Calculated properties

| crystal | symmetry | system | theory | remark | result |
|---|---|---|---|---|---|
| SrCu2O4 | I41/a | - | r2SCAN with spin–orbit coupling | The undoped crystal's own electrons and holes change the coefficient by 10 μV/K or more up to 10¹⁸ per cm³ at 600 K and up to 10¹⁹ at 900 K, and the second set's often at heavier doping and lower temperature too. Those values, of which some even have their sign reversed, hang on the gap, and on giving electrons and holes the same relaxation time. r2SCAN usually makes a gap too narrow. HSE06 gives these bands a gap of 2.30 eV; The holes are so heavy that they may hop rather than move in bands, which the calculation assumes | intrinsic electrical conductivity divided by the relaxation time at 600 K 0.00084 ×10¹⁸ per Ω m s; intrinsic electrical conductivity divided by the relaxation time at 900 K 0.031 ×10¹⁸ per Ω m s |
| Sr2MgBiP | Cmc21 | - | r2SCAN and r2SCAN+rVV10 | - | n (E ∥ a) 2.972; n (E ∥ b) 2.924; index of refraction for c-polarized light 2.856 |
| zinc-blende magnesium selenide | F-43m | 300 K | r2SCAN+rVV10 | - | frequency ω at which the normalized cumulative κ_L reaches 50% 62 1/cm; frequency ω at which the normalized cumulative κ_L reaches 90% 102 1/cm |
| Rb2Zr3OF12 | R-3m | at 600 K | DFT-r2SCAN | - | median heat-carrier MFP 5.0 nm; median phonon group velocity (heat-carrying modes) 2.2 km/s; median τ_ph (heat carriers) 1.8 ps |
| K2NiFe(CN)6 | Fm-3m | - | r2SCAN and HSE06 | has imaginary modes | ε_∞ 2.77; refraction index 1.66; birefringence δ 0.000; reflectance in the transparent region below the gap 0.062; optical polarizability 23.2 Å³ per formula unit; maximum polar-mode LO frequency ω_LO 2158 1/cm |
| O6 Rb1 Ta1 W1 | Ima2 | - | DFT-r2SCAN | - | centroid of the Rb-projected phonon DOS 51 1/cm; centroid of the Ta-projected phonon DOS 170 1/cm; centroid of the W-projected phonon DOS 199 1/cm; centroid of the O-projected phonon DOS 452 1/cm |
| Ag1 In1 S1 Se1 | I212121 | holes | r2SCAN with spin–orbit coupling | The undoped crystal's own electrons and holes change the coefficient by 10 μV/K or more up to 10¹⁸ per cm³ at 600 K and up to 10¹⁹ at 900 K, and the second set's often at heavier doping and lower temperature too. Those values, of which some even have their sign reversed, hang on the gap, and on giving electrons and holes the same relaxation time. r2SCAN usually makes a gap too narrow. HSE06 gives these bands a gap of 1.23 eV | Seebeck coefficient S at T = 600 K and doping concentration 1e+18 cm⁻³ 621 μV/K; Seebeck coefficient S at T = 600 K and doping concentration 1e+19 cm⁻³ 436 μV/K; Seebeck coefficient S at T = 600 K and doping concentration 1e+20 cm⁻³ 255 μV/K; Seebeck coefficient S at T = 600 K and doping concentration 1e+21 cm⁻³ 122 μV/K |
| Ba1 Ge3 O9 Sr2 | P-1 | 300 K | DFT-r2SCAN | - | cubic anharmonic force as a percentage of the harmonic force at classical thermal displacements 16; percentage of the inverse lifetime of heat-carrying phonons due to four-phonon collisions 10; percentage of lattice thermal conductivity from wave-like tunnelling 22 |
| CaZnSiO4·H2O | Cc | - | DFT-r2SCAN | - | pressure coefficient of the highest-frequency mode -14.0 cm-1/GPa; Grüneisen constant of the highest-frequency vibration -0.40; lowest mode gamma of vibrations at 50 cm-1 or higher -1.5; B_0 95 GPa |
| As1 Ir1 P1 | P21/c | - | DFT-r2SCAN | - | ⟨ε_static⟩ 22.0; average polar optical phonon (POP) energy 37 meV; mean phonon frequency 32 meV |
| Ba4 Mn3 O10 | Cmce | 300 K | r2SCAN+U | - | frequency ω at which the normalized cumulative κ_L of 100 nm grains reaches 50% 74 1/cm; frequency ω at which the normalized cumulative κ_L of 100 nm grains reaches 90% 338 1/cm |
| MgZnSi2P4 | I-4 | - | r2SCAN with spin–orbit coupling | - | intrinsic Seebeck coefficient at 900 K with DOS scattering -818 μV/K |
| layered perovskite Na2La2Ti3O10 | - | - | DFT-r2SCAN | has imaginary modes | largest imaginary phonon frequency -198 1/cm; highest phonon frequency ω_max 923 1/cm; maximum ω_LO(Γ) 922 1/cm |
| Pt2 Se3 Tl1 | P-3m1 | - | HSE06 with spin–orbit coupling | - | thermoelectric power of the undoped crystal parallel to the a axis at 600 K -172 μV/K; thermoelectric power of the undoped crystal parallel to the a axis at 900 K -74 μV/K; Seebeck coefficient along c at zero doping and T = 600 K 217 μV/K; Seebeck coefficient along c at zero doping and T = 900 K 142 μV/K |
| chalcopyrite CdSiSb2 | - | 600 K | r2SCAN+rVV10 | - | lattice thermal conductivity along the a axis within a single 100 nm grain 1.6 W/mK; single-grain lattice thermal conductivity κ_l (b axis, 100 nm grain) 1.6 W/mK; lattice thermal conductivity along the c axis within a single 100 nm grain 1.2 W/mK |
| Ir1 O6 W1 | P21/c | 600 K | DFT-r2SCAN | - | frequency ω at which the normalized cumulative κ_L reaches 50% 94 1/cm; frequency ω at which the normalized cumulative κ_L reaches 90% 226 1/cm |